Computed values

Compound & Case & Method & Remark & Quadrupole coupling C_Q of ¹⁷O [MHz] & Field-gradient asymmetry η \\
\hline
low-density a-InGaZnO$_4$ model with ρ = 5.53 g·cm⁻³ & O atom (bonded to 2 In and 1 Zn; 2.47 Å from the defect) at an O vacancy holding one H (charge -1; as H on metal; the missing O was bonded to 3 In and 1 Zn; nearest metals In at 1.7 Å, Zn at 2.0 Å, In at 2.5 Å, In at 2.7 Å and In at 2.8 Å) & r2SCAN meta-GGA & such values missed their lab check; a learned potential made the glass; it may ionize in a larger cell; metals trap two of the electrons, and in HSE06 such forms are almost never as stable as charge +1 & 4.02 & 0.88 \\